First-principles data

ZnSc2Ga2O7 in P63mc / DFT-r2SCAN / net magnetization: 0.00 μB/atom
aluminum-doped zinc-blende SiC (N_Al = 10^16.5 cm⁻³, T_growth = 1200 °C, anion share = 0.9) / HSE06 defect energies in mass action (remark: an upper limit) / log10 of the number of compensating elementary charges per cm³: 12
SnSe, doped with 10^20.2 cm⁻³ Na, grown at 700 °C with anion share 0.6 / HSE (33% exact exchange) defect energies in mass action (remark: in holes, at the solubility limit) / log₁₀ of the upper limit on doping in cm⁻³: 20.07
GdI2 in P2/c / r2SCAN+rVV10 / calculated density: 6.20 g/cm³ / energy above the lowest-energy combination of other phases: 96 meV atom⁻¹ / cohesive energy E_c: 3.84 eV per atom / electronic density of states at the Fermi level N(E_F): 0.57 per eV per atom